SbSeBr (space group No. 156) (P3m1 ordered phase, 38% dissimilar pairs) was studied in rev-vdW-DF2, where its ΔH_f equals -0.54 eV/atom.

CaMg2Ru (space group No. 63) was studied in vdW-DF2, where its ΔH_f equals -0.19 eV/atom.

Within MACE-MPA-0 (machine-learned potential), ScNb3Co8 (space group No. 160) is found to have a ΔH_f of -0.19 eV/atom.

Within r2SCAN, FeCoPtAu5 (space group No. 25) is found to have a ΔH_f of 0.08 eV/atom.